When the (001) face of As3Ba2Cu4Os2P2 (I4/mmm, No. 139) is calculated with DFT-r2SCAN, the surface energy γ is 0.70 J/m^2.

When the (10-13) face of B8Ca23HgO24Sb8 (P3m1, No. 156) is calculated with DFT-r2SCAN (remark: may be polar), the surface energy γ is 0.89 J/m^2.

We ran DFT-r2SCAN on the (112) face of Ge3TaTi4 (I4/mcm, No. 140) and found that its surface energy γ is 2.00 J/m^2.

We ran DFT-r2SCAN on the (10-10) face of Al4CoSr (P6/mmm, No. 191) (spin-paired calculation) and found that its surface energy γ is 0.85 J/m^2.

When the (110) face of AlRuY2 (Fm-3m, No. 225) is calculated with DFT-r2SCAN, the surface energy γ is 1.25 J/m^2.

When the (100) face of BiNaS2 (Fdd2, No. 43) is calculated with DFT-r2SCAN, the surface energy γ is 0.35 J/m^2.

We ran DFT-r2SCAN on the (110) face of antiperovskite Ca3OPb (remark: may be polar) and found that its surface energy γ is 1.33 J/m^2.

When the (001) face of Ga4N5Ni (P-4m2, No. 115) is calculated with DFT-r2SCAN, the surface energy γ is 1.62 J/m^2.

When the (010) face of Cu2Hf3Pt3Sc2Sn5 (C2, No. 5) is calculated with DFT-r2SCAN (remark: may be polar), the surface energy γ is 1.75 J/m^2.

We ran DFT-r2SCAN on the (011) face of CoMnSc (Imma, No. 74) and found that its surface energy γ is 1.82 J/m^2.

When the (10-10) face of PbPd5 (P6/mmm, No. 191) is calculated with DFT-r2SCAN (remark: perhaps lowered by a distortion), the surface energy γ is 1.01 J/m^2.

We ran DFT-r2SCAN on the (11-20) face of TeZr (P-6m2, No. 187) and found that its surface energy γ is 1.10 J/m^2.

We ran DFT-r2SCAN on the (20-21) face of In3Ni2Sr (P6/mmm, No. 191) (spin-paired calculation) and found that its surface energy γ is 0.89 J/m^2.

We ran DFT-r2SCAN on the (10-11) face of BeRu3 (P63/mmc, No. 194) and found that its surface energy γ is 2.50 J/m^2.

We ran DFT-r2SCAN on the (110) face of IrO16Ru7 (Immm, No. 71) and found that its surface energy γ is 1.80 J/m^2.

When the (010) face of O32Sb2Sn23Sr7 (P1, No. 1) is calculated with DFT-r2SCAN (remark: may be polar), the surface energy γ is 0.37 J/m^2.

When the (010) face of AsBi8In3IrO28Ta3 (P1, No. 1) is calculated with DFT-r2SCAN (remark: perhaps lowered by a distortion), the surface energy γ is 0.83 J/m^2.

When the (001) face of BeGe20N40Si10 (Pm, No. 6) is calculated with DFT-r2SCAN, the surface energy γ is 1.51 J/m^2.

When the (102) face of Al4CuGe2Na2Pt (P4mm, No. 99) is calculated with DFT-r2SCAN, the surface energy γ is 0.99 J/m^2.

We ran r2SCAN+rVV10 on the (10-1) face of AlGdS24Sc22Te12 (Pm, No. 6) and found that its surface energy γ is 0.61 J/m^2.

When the (112) face of perovskite O3TiY is calculated with DFT-r2SCAN, the surface energy γ is 1.36 J/m^2.

We ran DFT-r2SCAN on the (001) face of B2LuRh2 (I4/mmm, No. 139) and found that its surface energy γ is 1.91 J/m^2.

We ran r2SCAN+rVV10 on the (110) surface of Ta2RuOs (Fm-3m) and found that its surface energy γ is 2.46 J/m^2.

We ran DFT-r2SCAN on the (001) surface of CuAu (I41/amd) and found that its surface energy γ is 1.24 J/m^2.